First-principles data

Within HSE06, C14H10N4O6Zn in P-1 is found to have a calculated VBM–CBM gap of 4.04 eV.
Nb5N6 in P63/mcm was studied in HSE06, where its calculated VBM–CBM gap equals 0.00 eV.
Rb2UTe3O12 in R-3m was studied in HSE06, where its calculated VBM–CBM gap equals 0.00 eV.
Mg2CdTeSe2 in Cmc21 was studied in HSE06, where its calculated VBM–CBM gap equals 2.82 eV.
Within HSE06, MgCdZn2Te4 in I-42m is found to have a calculated VBM–CBM gap of 2.24 eV.
K2Ca2Ge2O7 in P-31m was studied in HSE06, where its calculated VBM–CBM gap equals 5.62 eV.
Within HSE06, Y3UZr2N6 in C2/m is found to have a calculated VBM–CBM gap of 0.00 eV.
GdYS3 in Pnma was studied in r²SCAN, where its calculated VBM–CBM gap equals 1.11 eV.
Within r²SCAN, Zr2Rh2Zn in Immm is found to have a calculated VBM–CBM gap of 0.00 eV.
Within HSE06, CeLuCu2O2S2 in P4mm is found to have a calculated VBM–CBM gap of 2.33 eV.
RbPbInCl6 in P-31c was studied in HSE06, where its calculated VBM–CBM gap equals 4.70 eV.
CsAgScCl6 in C2 was studied in HSE06, where its calculated VBM–CBM gap equals 1.50 eV.